Simulation summary

Tm5Pb2Ge2 [Cmce] | isotropic Eliashberg theory in r²SCAN | r2SCAN superconducting transition temperature from isotropic Eliashberg theory: 0.0 K